DFT results

Crystal  Space group  Theory  Remark  Result
Ga6N5P  P3m1, No. 156  PET-OMat-S (machine-learned potential)  -  polycrystalline shear modulus in the Voigt-Reuss-Hill approximation 81.93 GPa; Hill-averaged Young's modulus 204.4 GPa; elastic constant C11 241.0 GPa; elastic constant C12 81.38 GPa; elastic constant C13 69.18 GPa; elastic constant C33 297.2 GPa
Ag3In5Sn3Sb  Amm2, No. 38  PET-OMat-S (machine-learned potential)  doubtful: it relaxed to a cell whose proportions differ from the given one's by over 8%  polycrystalline shear modulus in the Voigt-Reuss-Hill approximation 8.12 GPa; Hill-averaged Young's modulus 22.68 GPa
FeCo3  Pm-3m, No. 221  EAM (force field)  -  polycrystalline shear modulus in the Voigt-Reuss-Hill approximation 50.41 GPa; Hill-averaged Young's modulus 136.9 GPa; elastic constant C11 184.7 GPa; elastic constant C12 149.0 GPa; elastic constant C44 97.75 GPa; Hill-averaged Poisson ratio 0.358
PtCo3Ge2Si2  Pm, No. 6  PET-OMat-S (machine-learned potential)  -  polycrystalline shear modulus in the Voigt-Reuss-Hill approximation 73.08 GPa; Hill-averaged Young's modulus 191.3 GPa; Hill-averaged Poisson ratio 0.309; v_L (polycrystal) 5.459 km/s; transverse sound velocity v_t of the polycrystalline aggregate 2.872 km/s; Θ_D (elastic) 402.2 K